{"compound": "D03 Fe3Ge", "method": "DFT-r2SCAN", "remark": "elastically unstable", "volumetric mass density [g/cm³]": 8.38}
{"compound": "Ag2Cr2O7 (silver bichromate)", "space_group": "#12", "method": "DFT-HSE06", "calculated minimum direct band gap [eV]": 2.14, "calculated E_gap with SO coupling [eV]": 1.98}
{"compound": "Ag4InGa3", "space_group": "Imm2", "method": "DFT-r2SCAN", "reflectance (λ = 450 nm) [%]": 77, "reflectance (λ = 550 nm) [%]": 79, "reflectance (λ = 633 nm) [%]": 77, "reflectance (λ = 650 nm) [%]": 77}
{"compound": "Cu2CoMn3(PO4)6", "space_group": "P1", "method": "r2SCAN+U", "mh* (4° from b*) [m_0]": 3.0, "mh* (19° from a) [m_0]": 3.2, "hole effective mass at 21 degrees from the crystallographic c direction [m_0]": 18}
{"compound": "Sc3CBi", "space_group": "#63", "method": "DFT-r2SCAN", "average Bader charge of Sc [e]": 1.42, "average Bader charge of C [e]": -2.40, "average Bader charge of Bi [e]": -1.69}
{"compound": "CuSr2O2IBr", "space_group": "#107", "method": "r2SCAN+rVV10", "energy offset ΔE to the next same-spin valence band [eV]": 0.49}
{"compound": "InLa5Te4", "space_group": "#87", "method": "r2SCAN+rVV10", "elastic constant C11 [GPa]": 123, "elastic constant C12 [GPa]": 30.1, "elastic constant C13 [GPa]": 12.8, "elastic constant C33 [GPa]": 145, "elastic constant C44 [GPa]": 15.3, "elastic constant C66 [GPa]": 32.3}
{"compound": "ordered Au3In0.75Ga0.25", "space_group": "#123", "method": "DFT-r2SCAN", "density of states at the Fermi energy including spin-orbit interaction [per eV per atom]": 0.34}
{"compound": "GaNi4Hf", "space_group": "#216", "method": "DFT-r2SCAN", "real part of the dielectric constant at a wavelength of 633 nm": 0.99, "imaginary permittivity ε″ at 633 nm": 21}
{"compound": "CuBa2F6", "space_group": "#64", "method": "r2SCAN+U", "net spin moment [μB/atom]": 0.1}
{"compound": "TiLaRbO4", "space_group": "#129", "method": "DFT-r2SCAN", "average Bader volume of Rb [Å^3]": 23.7, "average Bader volume of La [Å^3]": 17.9, "average Bader volume of Ti [Å^3]": 7.1, "average Bader volume of O [Å^3]": 13.8}
{"compound": "Rb2ScSi4O10F", "space_group": "I4/m", "method": "DFT-r2SCAN", "conduction-band density-of-states effective mass [m_0]": 0.51, "300 K effective density of conduction-band states NC [cm^-3]": 9.2e+18, "CB1–CB2 separation [eV]": 0.26, "hole effective mass mh* [m_0]": 4.2, "valence band DOS mass [m_0]": 5.5, "VB effective density of states at 300 K [cm^-3]": 3.2e+20}